Simulation summary

Al1 Ga1 Sb2 in Pmm2 was studied in TPSS (remark: doubtful: it includes the strain energy of another functional's geometry), where its energy measured from that of the P-4m2 ordering with an unlike-pair fraction of 22% equals 1.028 meV/atom.